Calculated properties

## antiperovskite Co₄N, iron-on-cobalt substitution (Fe_Co) (12-fold site), 1 in 32
PBEsol results
density of electronic states g(E) within roughly 0.4 eV on either side of the Fermi level: 1.173 states/eV per atom
spin polarization near the Fermi level: -69.95 %
net spin magnetization integrated over the cell: 50.49 Bohr magnetons
largest local spin magnetic moment μ_spin: 3.050 Bohr magnetons

## CoNi₂Cu₃Al₆ [Cmmm]
HSEsol results
density of electronic states g(E) within roughly 0.4 eV on either side of the Fermi level: 0.184 states/eV per atom
spin polarization near the Fermi level: -10.49 %
largest local spin magnetic moment μ_spin: 1.306 Bohr magnetons

## Ti₂GaC MAX phase [P6₃/mmc], antimony-on-gallium substitution (Sb_Ga), 1 in 8
r2SCAN+rVV10 results
density of electronic states g(E) within roughly 0.4 eV on either side of the Fermi level: 0.333 states/eV per atom

## ScW₂Al₄ [I4/mmm], tin-on-aluminum substitution (Sn_Al), 1 in 16
PBEsol results
density of electronic states g(E) within roughly 0.4 eV on either side of the Fermi level: 0.481 states/eV per atom

## TaMoN [P4/nmm], arsenic-on-nitrogen substitution (As_N), 25% As
HISS+SOC results
density of electronic states g(E) within roughly 0.4 eV on either side of the Fermi level: 0.286 states/eV per atom

## UFe₂B₆ [Immm], selenium-on-boron substitution (Se_B) (3-fold site), 1 in 18
PBEsol+SOC results
remark: doubtful
density of electronic states g(E) within roughly 0.4 eV on either side of the Fermi level: 0.831 states/eV per atom
net spin magnetization integrated over the cell: 2.351 Bohr magnetons
largest local spin magnetic moment μ_spin: 0.745 Bohr magnetons
highest atom-resolved orbital moment mL in absolute value: 0.630 Bohr magnetons

## Hf2NbMo3 [R-3m], Ta substituting for Hf, 1 in 8
r²SCAN results
density of electronic states g(E) within roughly 0.4 eV on either side of the Fermi level: 0.583 states/eV per atom

## Y₅CuTe₄ [I4/m]
HSE06 results
density of electronic states g(E) within roughly 0.4 eV on either side of the Fermi level: 0.425 states/eV per atom

## Nb₂Mo₃Se₁₀, two-dimensional crystal
PBEsol results
density of electronic states g(E) within roughly 0.4 eV on either side of the Fermi level: 0.405 states/eV per atom

## La₂Pt₂Ge₃ [P2₁/m], silicon-on-germanium substitution (Si_Ge) (3-fold site), 1 in 12
PBEsol results
density of electronic states g(E) within roughly 0.4 eV on either side of the Fermi level: 0.415 states/eV per atom

## half-Heusler YbNiSb, copper-on-nickel substitution (Cu_Ni), 1 in 8
EV93 results
remark: 4f moments left out
density of electronic states g(E) within roughly 0.4 eV on either side of the Fermi level: 0.877 states/eV per atom
net spin magnetization integrated over the cell: 0.002 Bohr magnetons
largest local spin magnetic moment μ_spin: 0.000 Bohr magnetons

## Au₉AgIn₂ [P4/mmm]
r²SCAN results
density of electronic states g(E) within roughly 0.4 eV on either side of the Fermi level: 0.300 states/eV per atom

## Rh₂CuAl [P4/mmm], neutral antisite copper on the rhodium sublattice (Cu_Rh), 32-atom cell
HSE06 results
density of electronic states g(E) within roughly 0.4 eV on either side of the Fermi level: 0.556 states/eV per atom

## Au2Zn2Al [P2/c], neutral Al-on-Zn antisite (12-fold site), 30-atom cell
r²SCAN results
density of electronic states g(E) within roughly 0.4 eV on either side of the Fermi level: 0.262 states/eV per atom

## Y₅Ge₃ [P6₃/mcm]
r²SCAN results
density of electronic states g(E) within roughly 0.4 eV on either side of the Fermi level: 0.525 states/eV per atom

## Y₅Ge₂O₁₂ [C2/m]
HSE06 results
density of electronic states g(E) within roughly 0.4 eV on either side of the Fermi level: 0.481 states/eV per atom